At the HSE06 level, ordered AlP0.5Sb0.5 [Pmc2_1] shows a formation enthalpy of -0.45 eV atom⁻¹.